rev-vdW-DF2 predicts that an ordered monolayer of C6H6O (R-OH → RO* + H*, R = phenyl, H* on a surface anion) on bare α-Al2O3(0001) (5.11 molecules per nm², 2 per cell) (remark: not checked against measurements) has a reaction energy per molecule (from the uncoated surface and the gas, negative if favourable) of -1.94 eV and a reaction energy per area (from the uncoated surface and the gas, negative if favourable) of -9.9 eV/nm².

rev-vdW-DF2 predicts that an ordered monolayer of the phosphonic acid C12H24F3O3P (R-PO(OH)2 → RPO3H* + ½ H2, R = 12,12,12-trifluorododecyl) on Mo(110) (clean surface) (4.09 molecules per nm², 2 per cell) (remark: not checked against measurements) has a reaction energy per molecule (from the uncoated surface and the gas, negative if favourable) of -3.68 eV, a reaction energy per area (from the uncoated surface and the gas, negative if favourable) of -15.0 eV/nm² and a work function of the uncoated surface of 4.83 eV.

BEEF-vdW on rev-vdW-DF2 geometries gives an ordered monolayer of the amine C12H27N (R-NH2 → RNH2*, R = dodecyl) on bare Co(0001) (3.81 molecules per nm², 1 per cell) (remark: not checked against measurements) a reaction energy per molecule (from the uncoated surface and the gas, negative if favourable) of -0.93 eV and a work function of the uncoated surface of 5.14 eV.

optB88-vdW on rev-vdW-DF2 geometries predicts that an ordered monolayer of the phosphonic acid C12H11O3P (R-PO(OH)2 → RPO3H* + ½ H2, R = biphenyl-4-yl) on bare Cu(111) (3.64 molecules per nm², 1 per cell) (remark: not checked against measurements) has a reaction energy per molecule (from the uncoated surface and the gas, negative if favourable) of -2.33 eV.

optB88-vdW on rev-vdW-DF2 geometries gives an ordered monolayer of the thiol C12H26S (R-SH → RS* + H*, R = dodecyl, H* on a surface anion) on adsorbate-free Cu2O(111) (3.23 molecules per nm², 1 per cell) (remark: not checked against measurements; a non-stoichiometric surface may be more stable; includes a rearrangement of the surface) a reaction energy per molecule (from the uncoated surface and the gas, negative if favourable) of -3.00 eV.

BEEF-vdW on rev-vdW-DF2 geometries gives an ordered monolayer of the carboxylic acid C9H18O2 (R-COOH → RCOO* + ½ H2, R = octyl) on Ru(0001) (clean surface) (4.54 molecules per nm², 2 per cell) (remark: not checked against measurements) a reaction energy per molecule (from the uncoated surface and the gas, negative if favourable) of -1.47 eV and a work function of the uncoated surface of 5.23 eV.

rev-vdW-DF2 predicts that an ordered monolayer of the carboxylic acid C19H38O2 (R-COOH → RCOO* + H*, R = octadecyl, H* on a surface anion) on bare (001)-oriented monoclinic WO3 surface (1.84 molecules per nm², 1 per cell) (remark: not checked against measurements; protons moved, so the layer isn't quite the equation's product) has a reaction energy per molecule (from the uncoated surface and the gas, negative if favourable) of -2.63 eV and a reaction energy per area (from the uncoated surface and the gas, negative if favourable) of -4.9 eV/nm².

optB88-vdW on rev-vdW-DF2 geometries predicts that an ordered monolayer of the phosphonic acid C4H11O3P (R-PO(OH)2 → RPO3* + H2, R = butyl) on adsorbate-free TiN(100) (3.74 molecules per nm², 1 per cell) (remark: not checked against measurements) has a reaction energy per molecule (from the uncoated surface and the gas, negative if favourable) of -3.33 eV.

rev-vdW-DF2 gives an ordered monolayer of the sulfonic acid C18H38O3S (R-SO3H → RSO3* + H*, R = octadecyl, H* on a surface anion) on bare (001)-oriented monoclinic HfO2 surface (2.53 molecules per nm², 2 per cell) (remark: not checked against measurements; includes a rearrangement of the surface) a reaction energy per molecule (from the uncoated surface and the gas, negative if favourable) of -4.33 eV and a reaction energy per area (from the uncoated surface and the gas, negative if favourable) of -11.0 eV/nm².

rev-vdW-DF2 predicts that an ordered monolayer of the phosphonic acid C18H39O3P (R-PO(OH)2 → RPO3H* + H*, R = octadecyl, H* on a surface anion) on bare (101) surface of anatase TiO2 (5.17 molecules per nm², 2 per cell) (remark: not checked against measurements; protons moved, so the layer isn't quite the equation's product) has a reaction energy per molecule (from the uncoated surface and the gas, negative if favourable) of -3.35 eV and a reaction energy per area (from the uncoated surface and the gas, negative if favourable) of -17.3 eV/nm².

BEEF-vdW on rev-vdW-DF2 geometries predicts that an ordered monolayer of the silanetriol C7H10O3Si (O-H* + R-Si(OH)3 → O-Si(OH)2R* + H2O, R = benzyl) on α-cristobalite SiO2(101) surface with 4.9 single silanol groups per nm² (4.9 molecules per nm², 2 per cell) (remark: not checked against measurements; the silanes aren't cross-linked) has a reaction energy per molecule (from the uncoated surface and the gas, negative if favourable) of -0.48 eV.

rev-vdW-DF2 gives an ordered monolayer of the phosphonic acid C11H25O3P (R-PO(OH)2 → RPO3H* + H*, R = undecyl, H* on a surface anion) on bare (-111)-oriented monoclinic ZrO2 surface (2.25 molecules per nm², 1 per cell) (remark: not checked against measurements; protons moved, so the layer isn't quite the equation's product) a reaction energy per molecule (from the uncoated surface and the gas, negative if favourable) of -4.09 eV and a reaction energy per area (from the uncoated surface and the gas, negative if favourable) of -9.2 eV/nm².

optB88-vdW on rev-vdW-DF2 geometries gives an ordered monolayer of the silanetriol C6H8O3Si (O-H* + R-Si(OH)3 → O-Si(OH)2R* + H2O, R = phenyl) on β-Si3N4(0001) with surface densities of 6.0 nm⁻² for OH and 6.0 nm⁻² for NH (2 molecules per nm², 1 per cell) (remark: not checked against measurements; the silanes aren't cross-linked) a reaction energy per molecule (from the uncoated surface and the gas, negative if favourable) of -1.22 eV.

BEEF-vdW on rev-vdW-DF2 geometries predicts that an ordered monolayer of the phosphonic acid C4H11O3P (R-PO(OH)2 → RPO3H* + H*, R = butyl, H* on a surface anion) on bare wurtzite ZnO(10-10) (2.39 molecules per nm², 2 per cell) (remark: not checked against measurements; protons moved, so the layer isn't quite the equation's product) has a reaction energy per molecule (from the uncoated surface and the gas, negative if favourable) of -3.16 eV.

rev-vdW-DF2 gives an ordered monolayer of the phosphonic acid C10H6F17O3P (R-PO(OH)2 → RPO3H* + ½ H2, R = 1H,1H,2H,2H-perfluorodecyl) on Ag(111) (clean surface) (2.78 molecules per nm², 1 per cell) (remark: not checked against measurements) a reaction energy per molecule (from the uncoated surface and the gas, negative if favourable) of -1.69 eV, a reaction energy per area (from the uncoated surface and the gas, negative if favourable) of -4.7 eV/nm² and a work function of the uncoated surface of 4.77 eV.

BEEF-vdW on rev-vdW-DF2 geometries predicts that an ordered monolayer of the amine C6H7N (R-NH2 → RNH2*, R = phenyl) on W(110) (clean surface) (3.54 molecules per nm², 1 per cell) (remark: not checked against measurements) has a reaction energy per molecule (from the uncoated surface and the gas, negative if favourable) of -0.88 eV and a work function of the uncoated surface of 5.06 eV.